When a (010)-oriented surface of indium gallium nitride (InGa$_{2}$N$_{3}$) (space group #36) is calculated with r²SCAN, the surface energy is 1.7 J/m².